Computed values

Fr2RhF5 in P4/mmm was studied in DFT-PBEsol, where its volume per atom equals 23 Å³ per atom.
Within PET-OMat-S (machine-learned potential), cubic CdIn4Mg4Zn3 in P-43m, cubic is found to have a volume per atom of 23 Å³ per atom.